Computed values

HSE06 gives a Hᵢ center in cubic CaF₂ [Fm3̄m, cubic] (minimum-energy configuration at every charge state) (remark: not checked against measurements) a defect relaxation volume in charge state +1 at E_F = E_VBM of 6.9 Å3, a relaxation volume in charge state +1 with the Fermi level at the conduction band minimum of 19.1 Å3, a minimum dE_f/dε over defect orientations for biaxial tensile strain in the (001) plane, q = +1, E_F at the VBM of -91 meV/%, a (dE_f/dε_∥)_max over orientations, (001) biaxial strain, tension positive, q = +1, E_F = E_VBM of -34 meV/%, a rate of change of the formation energy with uniaxial-stress tensile strain along [110], q = +1, Fermi energy at the valence band edge, lowest value over orientations of -64 meV/% and an upper limit over orientations of the formation energy vs. tensile strain slope, uniaxial stress along [110], charge +1, Fermi energy at the valence band edge of 17 meV/%.